Simulation summary

interstitially dissolved carbon at the asymmetric 70° boundary between (10 -6 -4 1) and (8 -6 -2 -9) facing planes in hcp ruthenium, site ranked 3 of 94 from the most stable by a learned potential, 0.99 solute atoms per nm² by LAK + Landauer transport (remark: the same calculation in r2SCAN missed its lab check on pure metals' clean boundaries) → excess specific resistance relative to the clean boundary 0.006 fΩ m², areal resistance 0.771 fΩ m², mean electron reflection probability for incidence from the (10 -6 -4 1) grain 52.0 %, mean electron reflection probability for incidence from the (8 -6 -2 -9) grain 57.8 %, area-normalized Landauer conductance 0.7120 ×10¹⁵ S/m²
bcc Mo Σ3(110) twist GB with B solute, interstitial, 2.37 solute atoms per nm² by PBEsol + Landauer transport (remark: the same calculation in r2SCAN missed its lab check on pure metals' clean boundaries; may not be converged) → excess specific resistance relative to the clean boundary 0.049 fΩ m², areal resistance 0.790 fΩ m², mean probability of electron backscattering at the interface 48.6 %, area-normalized Landauer conductance 0.6154 ×10¹⁵ S/m²
Ti-doped Σ5 (210)[001] symmetric tilt grain boundary in fcc Cu, substituting for Cu, 1.17 solute atoms per nm² by LAK + Landauer transport (remark: the same calculation in r2SCAN missed its lab check on pure metals' clean boundaries; the solute changed the boundary's structure; may not be converged) → excess specific resistance relative to the clean boundary 0.157 fΩ m², areal resistance 0.302 fΩ m², mean probability of electron backscattering at the interface 25.9 %, area-normalized Landauer conductance 0.8558 ×10¹⁵ S/m²